Calculated properties

Hf2 Ni1 Si4 Zr1 (Pm, monoclinic)
functional: PBE
average distance from the Zr site to its 8 nearest neighbors: 2.778 angstrom